Q: What does r²SCAN give for CCoGd (space group P4₂/mmc)?
A: The maximum local magnetic moment is 6.95 Bohr magnetons, the magnetization is 0.00 T, the magnitude of the spin polarisation P at the Fermi energy is 0.0 % and the min(E_non-FM) − EFM is -45 meV per magnetic atom.

Task: estimate the r²SCAN result for Al₄ThU (space group F-43m).
Answer: maximum local magnetic moment 2.76 Bohr magnetons, magnetization 0.37 T, magnitude of the spin polarisation P at the Fermi energy 8 % and min(E_non-FM) − EFM 63 meV per magnetic atom

Task: estimate the r²SCAN result for Co23B6 (space group Fm-3m).
Answer: maximum local magnetic moment 2.23 Bohr magnetons, magnetization 1.44 T, magnitude of the spin polarisation P at the Fermi energy 54 % and min(E_non-FM) − EFM 23 meV per magnetic atom

Q: What does r²SCAN give for Ca₂CuN₂Ni (space group P4₂/mnm)?
A: The maximum local magnetic moment is 0.64 Bohr magnetons, the magnetization is 0.13 T, the magnitude of the spin polarisation P at the Fermi energy is 100 % and the min(E_non-FM) − EFM is 9 meV per magnetic atom.